Computed values

clean rutile TiO2(110), surface Ti atom (bonded to 5 O, and to F of the adsorbate; 1.2 Å below the adsorbate-free surface's top heavy atom; one of 2 alike) beside reacted MoF6 (split into F4MoO (with O from the slab, on O and Ti) and 2 × F (on Ti)), adsorbed at a surface density of 0.87 × 10¹⁴ per cm² / r²SCAN+rVV10 (remark: other products may be lower) / shortest bond length Ti-O: 1.78 Å / longest bond length Ti-O: 2.10 Å / bond length Ti-F (to the adsorbate): 1.98 Å
aqueous-phase scission of the tantalum–oxygen bond in TaO(OH)2-OTaO(OH)2 (a molecular model for Ta2O5) by the F⁻ ion, 4 additional explicit H₂O, etchant at 1 mol L⁻¹, path starting with binding of the new group at the metal center / r²SCAN-D4/SMD//B3LYP-D4 (remark: this method missed its lab check; the change with temperature is unreliable; the metal has fewer neighbors than in many solids, so may react far more easily than its film; the metal may hold too few waters; ωB97M-V's barriers on metals are below measured ones; forms with a further bridge, which can be much lower, were left out) / log10 of the Eyring rate per bond in s⁻¹ (80 °C, 1 mol/L of etchant): 4.6
CH3CH(CH3)OH adsorbed on Mo(110) already carrying 10.7 F adatoms per square nanometre, 1.12 nm² of surface per periodic cell / optB88-vdW//rev-vdW-DF2 (remark: the same calculation in rev-vdW-DF2 missed its lab check on clean surfaces; the layer has a lower arrangement that the search missed) / adsorption energy (negative if bound): -1.61 eV / change in adsorption energy from the clean surface (positive if weaker): -0.53 eV
prereaction complex for the ligand exchange RuF5(g) + Al(CH3)2Cl(g) → RuClF4(g) + Al(CH3)2F(g), spin quartet / ωB97X-D3(BJ) / Al-F distance (bond that the reaction forms): 1.73 Å / Al-F Mayer bond order (bond that the reaction forms): 0.72
amorphous In-Ga-Zn oxide (In:Ga:Zn = 3:1:1), O atom (bonded to 1 In, 1 Ga and 1 Zn; 3.62 Å from the defect) at interstitial H (charge +1; as a hydroxyl; nearest metals In at 2.5 Å, Ga at 2.6 Å, Zn at 2.6 Å, In at 2.6 Å and In at 2.7 Å) / r²SCAN (remark: not checked against measurements; a learned potential made the glass; without the cell's charged background, about 0.2 eV higher per unit of positive charge; with the core hole its sign may differ) / initial-state O 1s binding-energy shift (relative to its element's mean in the defect-free film): -0.19 eV / initial-state O 1s binding-energy shift (relative to the same atom without the defect): -0.02 eV
*HCHO → *HCO + *H over Rh(100) / rev-vdW-DF2 (remark: not checked against measurements) / reaction energy (each species adsorbed separately): -0.58 eV
single Na atom on free-standing 1L 1H-MoS2 with one S vacancy in the upper face at ε = +6% (biaxial tension), transition state for permeation through the layer / r²SCAN+rVV10 / deformation energy of the sheet: 2.69 eV
a-InGaZnO (In:Ga:Zn = 2:1:3), O atom (bonded to 3 In and 1 Ga; 2.78 Å from the defect) at an O vacancy (charge 0; the missing O was bonded to 2 In, 1 Ga and 1 Zn; nearest metals In at 2.3 Å, In at 2.4 Å, Zn at 2.5 Å, Ga at 3.0 Å and Zn at 3.2 Å) / HSE06 on r²SCAN geometries (remark: such values missed their lab check; a learned potential made the glass) / quadrupole coupling C_Q of ¹⁷O: 3.84 MHz
reaction Mo((CH3)3CN)2(N(CH3)2)2* → Mo((CH3)3CN)2(CH3NCH2)(N(CH3)2)* + H* on Si-terminated Mo3Si(110) / harmonic transition-state theory on rev-vdW-DF2 (remark: this method missed its lab check on barriers) / log10 of the forward rate constant in s⁻¹ (200 °C): 4.3 / log10 of the forward rate constant in s⁻¹ (300 °C): 5.8 / log10 of the forward rate constant in s⁻¹ (400 °C): 6.9
elementary step SiHCl3* → SiHCl2* + Cl* on the Si termination of NbSi2(10-12) at 11.7 nm⁻² F precoverage, 1.53 nm² of surface per periodic cell / harmonic transition-state theory on optB88-vdW//rev-vdW-DF2 (remark: the same calculation in rev-vdW-DF2 missed its lab check on clean surfaces' barriers; the surface itself rearranges; the layer rearranges into a lower form than its reference; the layer has a lower arrangement that the search missed; the barrier may be too high, as the path starts above the reactants' lowest state; counts from the reactant's rearranged layer; the top may be too high, as its layer is in a higher form than the reactant's; may include a further rebuilding of the surface) / log10 of the forward rate constant in s⁻¹ (200 °C): -4.4 / log10 of the forward rate constant in s⁻¹ (300 °C): -1.5 / log10 of the forward rate constant in s⁻¹ (400 °C): 0.5
cobalt aluminide (space group Pm-3m), migration of the P interstitial, P adjacent to 2 Co and 3 Al at the highest saddle of the three-dimensional diffusion path, with host Al shifted out of lattice positions / r²SCAN (remark: run without spin, though r2SCAN would give the crystal moments; rough, from a coarse k-mesh) / relaxation volume: 24.0 Å³
hydroxyl-covered monoclinic HfO2(-111) with OH densities of 2.3 nm⁻² (terminal) and 2.3 nm⁻² (bridging), In atom (in C2H6In; bonded to 2 C, and to 2 O of the surface) of the adsorbed product of the step O-H* + InMe3 → O-InMe2* + CH4, adsorbed at a surface density of 0.76 × 10¹⁴ per cm² / r²SCAN ΔSCF on r²SCAN+rVV10 geometries (remark: not checked against measurements; the product may have lower forms) / core-level In 3d5/2 binding-energy shift (relative to In bonded to 3 C in gaseous InMe3): -0.91 eV / initial-state part of the In 3d5/2 shift (relative to In bonded to 3 C in gaseous InMe3): 0.18 eV / final-state (screening) part of the In 3d5/2 shift (relative to In bonded to 3 C in gaseous InMe3): -1.09 eV
beta-Si3N4 (space group P63/m), Al on Si's site next to Al on Si's site, in its lowest form at each charge / DD-r²SCAN (remark: not checked against measurements) / lowest principal value of the elastic dipole (positive if it expands the crystal) (charge 0): -0.1 eV / middle principal value of the elastic dipole (positive if it expands the crystal) (charge 0): 14.2 eV / highest principal value of the elastic dipole (positive if it expands the crystal) (charge 0): 18.2 eV
clean C54-TiSi2(001) slab, Zn atom (bonded to 2 C, and to 2 Si and 2 Ti of the surface) of intact adsorbed ZnMe2, adsorbed at a surface density of 0.64 × 10¹⁴ per cm² / r²SCAN on r²SCAN+rVV10 geometries (remark: the thin slab distorts; the surface is metastable, as it has a lower form) / Bader charge of Zn (ground state): 0.47 e / Bader charge of Zn (with the core hole, counting its charge): 0.90 e / adsorbate's gain of Bader electrons with the core hole (which overstates the charge transfer): 0.58
TS3 structure on the In–P cleavage pathway of In(OH)2(H2O)-PH2 (a molecular model of InP) reacting with HF in water, 4 further explicit waters, etchant at 1 mol/L, a path on which the metal first binds the new group; at this point: In-P breaks / ωB97M-V/SMD//B3LYP-D4 / In-P Wiberg bond order (bond to the leaving group): 0.11 / intrinsic atomic orbital charge on the central In: 1.59 e / intrinsic atomic orbital charge on the leaving P: 0.07 e
monoclinic zirconia, pair made of a C substitutional on O and a Mg substitutional on Zr, charge +1, spin 1/2, on the O site with 3 Zr at a mean 2.09 Å, about C1 symmetry, nucleus: Zr with 7 O at 2.05 to 2.30 Å, 3.0 Å from the atom with the most spin / DD-PBE0 on HSE06 geometries (remark: this charge is never the stable one; the isotropic part is numerically unsure by about 3 MHz; the isotropic part lacks core polarization) / isotropic ⁹¹Zr hyperfine coupling a: -25.1 MHz